First-principles data

Within HSE06+D3, CH4 (I-43m, No. 217) (pressure: 1 GPa) is found to have a calculated lowest direct band-gap energy E_dir of 9.700 eV.

Within GGA-PBEsol, Be2Cd2S3Se (P3m1, No. 156) is found to have a volume per atom of 19.7 Å³ per atom.

Within PET-MAD-S 1.6+D3(BJ) (machine-learned potential), Li7TaO6 (R3, No. 146) (+2.4% uniaxial deformation along [0001]) is found to have a strain energy of 2.487 meV atom⁻¹ and a σ (uniaxial, tension positive) of 3.727 GPa.

PbS2 (Pa-3) was studied in HSE06, where its unit-cell parameter a equals 6.937 angstrom, its crystal density equals 5.398 g cm⁻³, its nearest-neighbor distance averaged over all atoms equals 2.379 angstrom and its mean Pb–neighbor distance (6 nearest neighbors) equals 2.993 angstrom.

Within LAK, rock-salt GeC is found to have a volume per atom of 10.3 Å³ per atom.

Within PET-OMAD-S (machine-learned potential), SnGeS4 (I-4, No. 82) (+4.5% biaxial strain in (100), no Poisson relaxation) is found to have a lowest Γ-point phonon frequency excluding acoustic modes (imaginary reported as negative) of 62.22 cm⁻¹.

Mg3Cd3SeTe5 (P3m1, No. 156) was studied in GGA-PBEsol, where its lowest Γ-point phonon frequency excluding acoustic modes (imaginary reported as negative) equals 18.27 cm⁻¹.

Al7InO12 (Pm, No. 6) was studied in HSE06, where its calculated bandgap energy equals 4.48 eV.

Within LDA, InTi2C (R3m, No. 160) is found to have a density of states within about 0.2 eV of the Fermi energy of 0.317 states/eV per atom and an average band velocity magnitude at EF of 4.329 10⁵ m/s.

InAlBP3 (Cm) was studied in PET-MAD-S 1.6 (machine-learned potential), where its lowest Γ-point phonon frequency excluding acoustic modes (imaginary reported as negative) equals 105.0 cm⁻¹.

IrCu (I41/amd, No. 141) (constrained to the IrRh lattice) was studied in MS-B86bl, where its density of states within about 0.2 eV of the Fermi energy equals 1.013 states/eV per atom and its average band velocity magnitude at EF equals 2.804 10⁵ m/s.

LiAg2Cu2 (Cmcm, No. 63) was studied in GGA-PBEsol (remark: doubtful: the cell and its end members may not have kept one structure), where its mixing enthalpy with respect to I4/mmm Ag3Cu2 and I4/mmm Li3Cu2 equals -90.59 meV atom⁻¹.